First-principles data

compound  space group  system  theory  remark  result
Al₃CaGe  P1  arsenic-on-germanium substitution (As_Ge), 11.1% As substitution  hybrid DFT (HSE06)  -  DOS within ~0.4 eV of E_F 0.350 states/eV per atom
Ti2Ni-type RhHf₂  -  zirconium-on-hafnium substitution (Zr_Hf) (6-fold site), 1/16 substitution  hybrid DFT (HSE06)  -  DOS within ~0.4 eV of E_F 0.633 states/eV per atom
Ru₃Sr₂BaO₉  R3m  -  DFT (LDA)  doubtful: it includes the strain energy of another functional's geometry  formation enthalpy -2.33 eV/atom
Fr2Te3  Cmc21  (110) surface, 20.8 Å film  DFT (r2SCAN)  -  valence band maximum below the vacuum level 4.05 eV
Mo₂S₂SeTe  Pm  two-dimensional (2D) nanosheet, 1L  DFT (r2SCAN)  -  CBM effective mass 0.55 m_0
ScF₃  Pm-3m  -  DFT (PBEsol)  doubtful: two programs disagree under PBEsol  C11 255.1 GPa; C12 18.71 GPa; C44 18.03 GPa
(101)-oriented AgPdCa₄ surface  P4/mcc  slab thickness = 9.5 Å  r2SCAN+rVV10  doubtful: it includes the strain energy of another functional's geometry  γ_surf 0.67 J/m²
(110)-oriented SnPd surface  Pnma  slab thickness = 5.0 Å  DFT (r2SCAN)  -  mean nearest-neighbour distance 2.688 Å; film thickness measured between the outermost atomic centers 3.649 Å; minimum distance between any two atoms 2.644 Å
SnPbLi₂S₂Se₂  C2  antimony-on-sulfur substitution (Sb_S), 1/8 substitution  r2SCAN+rVV10  -  net magnetic moment of the simulation cell (spin only) 1 μ_B; largest single-site spin moment (m_max) 0.374 μ_B
(100)-oriented D0a Cu₃Ti surface  -  slab thickness = 8.5 Å  DFT (PBEsol)  -  DOS within ~0.2 eV of E_F 0.799 states/eV per atom
SrPtO3  R-3  -  DFT (PBEsol)  -  direction-averaged hole mass m_h (harmonic mean) 4.501 m_0; Hill shear modulus 35.96 GPa; Young's modulus E in the Hill approximation 98.96 GPa; C11 191.5 GPa; C12 144.0 GPa
SnTiHf₂S₈  P3m1  neutral titanium antisite on the hafnium site (Ti_Hf) (site 1 of 2), 36-atom cell, chemical potentials of the pure elements  PET-OMat-S+D3(BJ) (machine-learned potential)  -  energy of formation 1.03 eV
IrNb  -  (001) thin film, approximately 10 Å thick  DFT (PBEsol)  -  workfunction 4.08 eV
MoSi2O6  C2/c  (001) surface, 9.7 Å film  hybrid DFT (HSE06)  -  electron affinity 6.72 eV
(11-20)-oriented Ge₃C surface  R-3m  slab thickness = 9.1 Å  DFT (PBEsol)  -  workfunction 4.50 eV
Zr2PtPdAl2  P-6m2  neutral Pt vacancy, 36-atom cell, from the pure elements  hybrid DFT (HSE06)  doubtful: it includes the strain energy of another functional's geometry  energy of formation 3.51 eV
Zn₄CuCa₂Ge₃  P-4m2  neutral interstitial copper (Cuᵢ), 30-atom supercell  DFT (r2SCAN)  -  maximum host-atom displacement 0.620 Å
Sc4Ir7Ge6  Im-3m  Si substituting for Ge, 1 in 12  r2SCAN+SOC  -  substitution energy -0.63 eV
SnIn₂Pd₃Cu₃Sb  Pm  -  optB86b-vdW  -  DOS within ~0.4 eV of E_F 0.315 states/eV per atom
(001)-oriented Sn₂InNi₈ surface  Immm  slab thickness = 16.4 Å  DFT (PBEsol)  -  workfunction 4.71 eV
TiAu2Zn2  Cmcm  (001) surface, 6.5 Å film  PET-MAD-S 1.6 (machine-learned potential)  -  γ_surf 1.40 J/m²
Zr2TiSnO8  Pmma  -  rigid-ion Morse (force field)  -  cell volume per atom 12.1 A^3/atom
Pt₈Fe  I4/mmm  -  DFT (PBEsol)  -  cell volume per atom 14.7 A^3/atom
IrCo₂Cr₉  Immm  -  DFT (PBEsol)  -  ρ_calc 9.505 g cm⁻³; mean nearest-neighbour distance 2.365 Å; unit-cell parameter a 4.002 Å; lattice parameter b 7.898 Å; lattice parameter c 8.601 Å; average distance from Ir to its 14 nearest neighbors 2.646 Å